Simulation summary

formula, symmetry, system, functional, remark, result
Mo1 S3 Se1 Ti1, "R3m, rhombohedral", -, LDA, -, ΔHf -1.19 eV per atom
Al4 Cr3 Ni1, "P4/mmm, tetragonal", -, PBEsol, -, DOS within ~0.2 eV of EF 0.598 states/eV per atom; spin polarization around the Fermi energy -22.03 %; maximum site-projected spin moment 2.448 μB
Fe2 Mn4 Pb1 Sn1, "P-4m2, tetragonal", -, SevenNet-l3i5 (machine-learned potential), not the ground state; doubtful: it relaxed to a cell whose proportions differ from the given one's by over 8%, ΔHf 0.30 eV per atom
Pb1 Ru2 Y3, "P4/mmm, tetragonal", -, HSE06, -, incompressibility 89 GPa
ScSiGe, Cmcm, -, HSE06, doubtful, DOS within ~0.2 eV of EF 0.345 states/eV per atom
Au1 Cu1 Fe2 O4, "P-6m2, hexagonal", -, PBEsol, doubtful: it relaxed to a cell whose proportions differ from the given one's by over 8%, ΔHf -0.93 eV per atom
Bi10 Hf1 La6 Nb1, "P-31m, trigonal", -, PBEsol, -, average volume per atom 28.9 A^3/atom
Ni4 Ti5 W1, "P4/mmm, tetragonal", -, MACE-MPA-0 (machine-learned potential), -, modulus of rigidity (Hill average) 36.88 GPa; aggregate Young's modulus Y (VRH) 102.0 GPa; C11 191.1 GPa; C12 146.7 GPa; C13 120.4 GPa; C33 160.2 GPa
Cl6 K1 Na1 Sr2, "R3, rhombohedral", -0.8% (10-10) biaxial strain, LC-ωPBE, -, calculated direct band gap 12.03 eV
Al4 Co2 Cu1 Ru1, "R-3m, rhombohedral", -, MACE-MPA-0 (machine-learned potential), -, average volume per atom 12.5 A^3/atom
Al1 Cr1 O6 Y2, "P4/mmm, tetragonal", -, HSE06, not the ground state, net spin moment 0.30 μB/atom
H6 Mg1 Sn1, "R-3, rhombohedral", -, TASK, -, hole eff. mass (directional harmonic avg.) 2.075 mₑ
CoAl4Cu3, P3m1, -, PET-OMat-S (machine-learned potential), -, incompressibility 115 GPa
Co2 Cu3 Mo3, "R32, rhombohedral", -, r²SCAN+rVV10, "doubtful: a missing or small moment may come from starting with too little spin, or none", average volume per atom 12.9 A^3/atom
Cr2 Nb6 Sn1, "Imm2, orthorhombic", -3% (001) biaxial strain, PET-MAD-S 1.6 (machine-learned potential), -, "strain energy per atom 20.88 meV/atom; average in-plane normal stress (+ tensile, − compressive) -6.923 GPa"
Na4 Ni1 O4, "C2/m, monoclinic", -, PBEsol, -, DOS within ~0.2 eV of EF 0.828 states/eV per atom; spin polarization around the Fermi energy -99.13 %; maximum site-projected spin moment 0.811 μB